Calculated properties

Task: estimate the r2SCAN result for MgZn3Ge2Si2N8 (space group P1, No. 1).
Answer: mean distance from Mg to its 4 nearest neighbours 2.077 Å

Q: What does PBEsol give for Mg2CdZn3O6 (space group Cm, No. 8)?
A: The mean distance from Mg to its 4 nearest neighbours is 1.960 Å and the mean distance from Cd to its 4 nearest neighbours is 2.167 Å.

Task: estimate the PBEsol result for MgCdZn3O5 (space group Cm, No. 8).
Answer: mean distance from Mg to its 4 nearest neighbours 1.969 Å and mean distance from Cd to its 4 nearest neighbours 2.187 Å

Q: What does PBE give for Mg3ZnO4 (space group Amm2, No. 38)?
A: The mean distance from Mg to its 4 nearest neighbours is 1.989 Å.

Task: estimate the LDA result for Mg5Zn3Se6Te2 (space group P1, No. 1).
Answer: mean distance from Mg to its 4 nearest neighbours 2.589 Å

Task: estimate the PBE result for MgCdZn2O4 (space group Pm, No. 6).
Answer: mean distance from Mg to its 4 nearest neighbours 2.020 Å and mean distance from Cd to its 4 nearest neighbours 2.201 Å

Task: estimate the r2SCAN result for MgZn3O4 (space group Cm).
Answer: mean distance from Mg to its 4 nearest neighbours 1.963 Å

Task: estimate the LDA result for Sc2MgZnAl2O8 (space group Imm2).
Answer: mean distance from Mg to its 4 nearest neighbours 1.975 Å

Q: What does r2SCAN give for Mg2Zn4S3Te3 (space group Cm, No. 8)?
A: The mean distance from Mg to its 4 nearest neighbours is 2.630 Å and the mean distance from Zn to its 4 nearest neighbours is 2.506 Å.

Task: estimate the r2SCAN result for Cd2MgZn3O6 (space group P1, No. 1).
Answer: mean distance from Mg to its 4 nearest neighbours 1.998 Å